DFT results

At the DD-r²SCANH+SOC level, AgBiO8W2 in No. 82 shows a calculated band gap Eg of 3.79 eV.
According to LAK, Al2MnTl in No. 139 (remark: not the ground state) has a calculated band gap Eg of 0.00 eV.
At the LDA (VWN) level, C2Hf3N in No. 164 shows a calculated band gap Eg of 0.00 eV.
At the r²SCAN+rVV10 level, β-Al2O5Ti in No. 63 shows a calculated band gap Eg of 3.46 eV.